Computed values

| crystal | symmetry | case | method | density of states within about 0.2 eV of the Fermi level [states/eV per atom] |
|---|---|---|---|---|
| YZrZn2 | Fm-3m | (110) surface, 7.2 Å film | HSE06 | 0.802 |
| CrMoAs2 | Pmc21 | (010) surface, 18.7 Å film | HSEsol | 0.413 |